Computed values

* cubic La2O3 (Ia-3), Sb on La's site, on the 8a site with 6 O neighbours at a mean 2.45 Å: r²SCAN with HSE06 band edges (remark: such peaks were too low in GaN) free-to-bound emission peak (radiative hole capture, initial q = -2) 2.52 eV
* zircon (ZrSiO4), Ta incorporated on the Zr sublattice: r²SCAN with HSE06 band edges (remark: such peaks were too low in GaN; this method missed its lab check on levels) free-to-bound emission peak (radiative hole capture, initial q = 0) 3.93 eV
* cubic Sc2O3 (Ia-3), interstitial Ni: r²SCAN with HSE06 band edges (remark: a lower state may be missing; such peaks were too low in GaN) free-to-bound emission peak (radiative hole capture, initial q = +1) 1.96 eV
* tetragonal ordered Ga0.5Al0.5Sb (#115), interstitial Ta, an ordered alloy: r²SCAN+rVV10 with HSE06 band edges (remark: a lower state may be missing; such peaks were too low in GaN) PL band maximum ħω_max for radiative capture of a CBM electron in charge state +2 0.51 eV
* cubic ordered Mg0.75Cd0.25Te (#215), Na incorporated on the Mg sublattice, an ordered alloy: r²SCAN+rVV10 with HSE06 band edges + a polaron self-interaction correction (remark: not converged with the cell's size; such peaks were too low in GaN; this method missed its lab check on levels) PL band maximum ħω_max for radiative capture of a CBM electron in charge state 0 1.70 eV
* Te1 Zn1, Nb incorporated on the Zn sublattice: r²SCAN+rVV10 with HSE06 band edges (remark: such peaks were too low in GaN) free-to-bound emission peak (radiative hole capture, initial q = 0) 1.17 eV
* rutile (TiO2), Re incorporated on the Ti sublattice: r²SCAN with HSE06 band edges (remark: such peaks were too low in GaN) free-to-bound emission peak (radiative hole capture, initial q = +2) 1.07 eV
* monoclinic ordered Ga0.125Al0.875N (#8), interstitial Pd, an ordered alloy: r²SCAN with HSE06 band edges (remark: a lower state may be missing; not converged with the cell's size; such peaks were too low in GaN) PL band maximum ħω_max for radiative capture of a CBM electron in charge state +1 2.57 eV
* monoclinic Al7 B1 N8 (#8), Ni incorporated on the B sublattice, an ordered alloy: r²SCAN with HSE06 band edges (remark: such peaks were too low in GaN; this method missed its lab check on levels) PL band maximum ħω_max for radiative capture of a CBM electron in charge state 0 2.38 eV
* cubic ZnS, Ni incorporated on the Zn sublattice: r²SCAN with HSE06 band edges (remark: such peaks were too low in GaN; this method missed its lab check on levels) free-to-bound emission peak (radiative hole capture, initial q = -1) 2.03 eV
* cubic ordered In0.25Al0.75P (#215), Ni incorporated on the In sublattice, an ordered alloy: r²SCAN with HSE06 band edges (remark: such peaks were too low in GaN; this method missed its lab check on levels) PL band maximum ħω_max for radiative capture of a CBM electron in charge state 0 1.18 eV
* cristobalite-like GeSe2 (I-42d), Bi on Se's site: r²SCAN+rVV10 with HSE06 band edges (remark: such peaks were too low in GaN; this method missed its lab check on levels) free-to-bound emission peak (radiative hole capture, initial q = -1) 1.14 eV
* cubic ordered ZnSe0.25S0.75 (#215), Fe incorporated on the Zn sublattice, an ordered alloy: r²SCAN with HSE06 band edges (remark: such peaks were too low in GaN; this method missed its lab check on levels) PL band maximum ħω_max for radiative capture of a CBM electron in charge state +1 1.80 eV
* InAl7N8 (Cm), Pb on Al's site, an ordered alloy, on the 2a site with 4 N neighbours at a mean 1.91 Å: r²SCAN with HSE06 band edges (remark: such peaks were too low in GaN; this method missed its lab check on levels) free-to-bound emission peak (radiative hole capture, initial q = 0) 2.13 eV
* fluorite CaF2, Rh incorporated on the Ca sublattice: r²SCAN with HSE06 band edges (remark: such peaks were too low in GaN) free-to-bound emission peak (radiative hole capture, initial q = -1) 4.61 eV
* 2H-MoSe2, K incorporated on the Mo sublattice: r²SCAN+rVV10 with HSE06 band edges (remark: such peaks were too low in GaN) free-to-bound emission peak (radiative hole capture, initial q = -2) 0.82 eV